Q: What does HSE06 give for Ba3NF3 in Pm-3m, cubic?
A: The formation energy is -2.64 eV atom⁻¹.